First-principles data

formula	symmetry	case	theory	total spin magnetic moment of the cell [μB]	largest single-site spin moment (m_max) [μB]
MgVO3	Cmcm	Ta substituting for V, 1 in 6	r2SCAN+D3(BJ)-ATM	6	1.026